gaseous GeH3(CF3) (name: (trifluoromethyl)germane) was studied in ωB97M-V//ωB97X-D3(BJ) (remark: the ion is at best metastable), where its added-electron orbital character not attributable to occupied free-atom shells (geometry-optimized anion) equals 7 % and its rms radius of the anion orbital holding the extra electron after geometry relaxation equals 2.1 Å.

Within ωB97M-V//ωB97X-D3(BJ), gaseous Si(GeH3)F3 (name: trifluoro(germyl)silane) is found to have an added-electron orbital character not attributable to occupied free-atom shells (geometry-optimized anion) of 10 % and an rms radius of the anion orbital holding the extra electron after geometry relaxation of 2.3 Å.

gaseous GaMe2(SiCl3) (name: dimethyl(trichlorosilyl)gallium) was studied in ωB97M-V//ωB97X-D3(BJ), where its added-electron orbital character not attributable to occupied free-atom shells (geometry-optimized anion) equals 9 % and its rms radius of the anion orbital holding the extra electron after geometry relaxation equals 2.2 Å.

Within ωB97M-V//ωB97X-D3(BJ), gaseous GaMe2(NHtBu) (name: (tert-butylamido)dimethylgallium) (remark: the ion is at best metastable) is found to have an added-electron orbital character not attributable to occupied free-atom shells (geometry-optimized anion) of 15 % and an rms radius of the anion orbital holding the extra electron after geometry relaxation of 2.5 Å.

Within ωB97M-V//ωB97X-D3(BJ), gaseous Ru(CO)3(PMe3) (name: tricarbonyl(trimethylphosphine)ruthenium) is found to have an added-electron orbital character not attributable to occupied free-atom shells (geometry-optimized anion) of 4 % and an rms radius of the anion orbital holding the extra electron after geometry relaxation of 2.1 Å.

Within ωB97M-V//ωB97X-D3(BJ), gaseous Mo(CO)5(PF3) (name: pentacarbonyl(trifluorophosphine)molybdenum) is found to have an added-electron orbital character not attributable to occupied free-atom shells (geometry-optimized anion) of 9 % and an rms radius of the anion orbital holding the extra electron after geometry relaxation of 2.4 Å.

gaseous SnMe3F (name: fluorotrimethyltin) was studied in ωB97M-V//ωB97X-D3(BJ) (remark: the ion is at best metastable), where its added-electron orbital character not attributable to occupied free-atom shells (geometry-optimized anion) equals 5 % and its rms radius of the anion orbital holding the extra electron after geometry relaxation equals 2.1 Å.

gaseous SnH3(CF3) (name: trihydrido(trifluoromethyl)tin) was studied in ωB97M-V//ωB97X-D3(BJ), where its added-electron orbital character not attributable to occupied free-atom shells (geometry-optimized anion) equals 6 % and its rms radius of the anion orbital holding the extra electron after geometry relaxation equals 2.1 Å.